| formula | system | method | remark | result |
|---|---|---|---|---|
| normally bonded Ge-Ge pair close to the interface in GeO2-on-Ge(001) model 2 | 0.0 Å into the Ge from interface 1, at a site bonded to 3 Ge + 1 O, Fermi level at the VBM of Ge | HSE | one site in one model; not checked against measurements | formation energy from the neutral site as built (charge 0) 0.00 eV |
| a regular Si-Si bond near the interface of SiO2 on Si0.5Ge0.5(001) strained to Si | 1.5 Å into the Si0.5Ge0.5 from interface 1, at a site bonded to 1 Ge + 1 O + 2 Si, Fermi level at the VBM of Si0.5Ge0.5 | HISS | one site in one model; not checked against measurements | formation energy from the neutral site as built (charge +2) 2.07 eV; formation energy from the neutral site as built (charge 0) 0.00 eV; formation energy from the neutral site as built (charge -1) 1.22 eV |
| a regular Si atom (as a self-trapping site) near the interface of HfO2/nitrided SiO2 on Si(001) | 1.1 Å into the amorphous SiO2 from interface 3, the second interface of SiO2 with HfO2, at a site bonded to 2 N + 2 O, Fermi level at the VBM of Si | HISS | one site in one model; not checked against measurements | formation energy from the neutral site as built (charge 0) 0.00 eV |
| a regular Si atom (as a self-trapping site) near the interface of SiO2 on Si(110) | 4.0 Å into the amorphous SiO2 from interface 2, at a site bonded to 4 O, Fermi level at the VBM of Si | HISS | one site in one model; not checked against measurements | formation energy from the neutral site as built (charge 0) 0.00 eV |
| regular Si atom (as a self-trapping site) near the interface of amorphous SiO2 on amorphous InGaZnO4 (model 2) | 6.1 Å into the amorphous SiO2 from interface 2, at a site bonded to 4 O, Fermi level at the VBM of amorphous InGaZnO4 | r²SCAN | one site in one model; not checked against measurements | formation energy from the neutral site as built (charge 0) 0.00 eV |
| regular Si-Si bond near the SiO2/strained-Si0.75Ge0.25(001) interface (lattice-matched in plane to Si) | 1.5 Å into the Si0.75Ge0.25 from interface 1, at a site bonded to 1 O + 3 Si, Fermi level at the VBM of Si0.75Ge0.25 | HISS | one site in one model; not checked against measurements | formation energy from the neutral site as built (charge +2) 1.55 eV; formation energy from the neutral site as built (charge 0) 0.00 eV |